Simulation summary

the second transition state in the aqueous cleavage of the Si-H bond of Si(SiH3)3-H (a cluster model of silicon) by HF2⁻, 2 further explicit waters, etchant at 1 mol/L, associative path; at this point: Si-H breaks and H transfer | ωB97M-V/SMD//B3LYP-D4 | Si-H WBO (bond to leaving group): 0.62 | IAO net charge q(Si) of the central atom: 0.36 e | leaving-hydrogen IAO charge: -0.31 e
first transition state in the aqueous cleavage of the Si-H bond of Si(SiH3)(OH)2-H (a cluster model of silicon) by NH2O⁻, 3 further explicit waters, etchant at 1 mol/L, associative path; at this point: Si-O forms and H transfer | ωB97M-V/SMD//B3LYP-D4 | Si-H WBO (bond to leaving group): 0.86 | IAO net charge q(Si) of the central atom: 1.22 e | leaving-hydrogen IAO charge: -0.21 e | Si-O WBO (bond being formed): 0.06
first transition state in the aqueous cleavage of the Si-H bond of SiH2(GeH3)-H (a cluster model of SiGe) by OH⁻ with N(CH3)4⁺, 3 further explicit waters, etchant at 1 mol/L, its parts already together, associative path; at this point: Si-O forms | ωB97M-V/SMD//B3LYP-D4 | Si-H WBO (bond to leaving group): 0.94 | IAO net charge q(Si) of the central atom: 0.47 e | leaving-hydrogen IAO charge: -0.15 e | Si-O WBO (bond being formed): 0.14
intermediate in the aqueous oxidation of the Si-H bond of Si(OSiH3)(SiH3)2-H (a cluster model of silicon's native oxide) by H2O2 with HCl, 3 further explicit waters, etchant at 1 mol/L, its parts already together, multistep oxidation; at this point: adduct | ωB97M-V/SMD//B3LYP-D4 | Si-H WBO (bond to leaving group): 0.87 | IAO net charge q(Si) of the central atom: 0.71 e | leaving-hydrogen IAO charge: -0.18 e
the intermediate in the aqueous oxidation of the Si-H bond of Si(SiH3)(OH)2-H (a cluster model of silicon) by H2O2 with F⁻, 3 further explicit waters, etchant at 1 mol/L, its parts already together, multistep oxidation; at this point: adduct | ωB97M-V/SMD//B3LYP-D4 | Si-H WBO (bond to leaving group): 0.85 | IAO net charge q(Si) of the central atom: 1.21 e | leaving-hydrogen IAO charge: -0.23 e
second transition state in the aqueous cleavage of the Si-H bond of SiH2(CH3)-H (a cluster model of hydrogen-rich SiC or SiCO) by F⁻, 3 further explicit waters, etchant at 1 mol/L, associative path; at this point: Si-H breaks and H transfer | ωB97M-V/SMD//B3LYP-D4 | Si-H WBO (bond to leaving group): 0.25 | IAO net charge q(Si) of the central atom: 1.16 e | leaving-hydrogen IAO charge: -0.27 e
second transition state in the aqueous cleavage of the Si-H bond of Si-H at a corner of a ten-atom cage cut from silicon and capped with H, as on a (111) face (a cluster model of silicon) by water (helped by NH3), 3 further explicit waters, etchant at 1 mol/L, associative path; at this point: Si-H breaks | ωB97M-V/SMD//B3LYP-D4 | Si-H WBO (bond to leaving group): 0.18 | IAO net charge q(Si) of the central atom: 0.53 e | leaving-hydrogen IAO charge: -0.46 e
intermediate in the aqueous cleavage of the Si-H bond of SiH(SiH3)(OH)-H (a cluster model of silicon) by water, 3 further explicit waters, in pure water, associative path; at this point: adduct | ωB97M-V/SMD//B3LYP-D4 | Si-H WBO (bond to leaving group): 0.77 | IAO net charge q(Si) of the central atom: 0.94 e | leaving-hydrogen IAO charge: -0.30 e
first transition state in the aqueous oxidation of the Si-H bond of SiH-H on an edge of a ten-atom cage cut from silicon and capped with H, as on a (100) face (a cluster model of silicon) by ClO⁻, 3 further explicit waters, etchant at 1 mol/L, multistep oxidation; at this point: Si-O forms | ωB97M-V/SMD//B3LYP-D4 | Si-H WBO (bond to leaving group): 0.93 | IAO net charge q(Si) of the central atom: 0.39 e | leaving-hydrogen IAO charge: -0.13 e | Si-O WBO (bond being formed): 0.18
intermediate in the aqueous cleavage of the Si-H bond of Si(OH)3-H by HF with H3O⁺, 3 further explicit waters, etchant at 1 mol/L, its parts already together, associative path; at this point: adduct | ωB97M-V/SMD//B3LYP-D4 | Si-H WBO (bond to leaving group): 0.82 | IAO net charge q(Si) of the central atom: 1.69 e | leaving-hydrogen IAO charge: -0.25 e | WBI of the newly formed Si–F bond: 0.47
second transition state in the aqueous cleavage of the Si-H bond of SiH(OH)2-H by HF, 3 further explicit waters, etchant at 1 mol/L, associative path; at this point: Si-H breaks and H transfer | ωB97M-V/SMD//B3LYP-D4 | Si-H WBO (bond to leaving group): 0.39 | IAO net charge q(Si) of the central atom: 1.58 e | leaving-hydrogen IAO charge: -0.28 e
second intermediate in the aqueous oxidation of the Si-H bond of SiH2(OH)-H by peracetic acid, 3 further explicit waters, etchant at 1 mol/L, multistep oxidation; at this point: adduct | ωB97M-V/SMD//B3LYP-D4 | Si-H WBO (bond to leaving group): 0.90 | IAO net charge q(Si) of the central atom: 0.98 e | leaving-hydrogen IAO charge: -0.18 e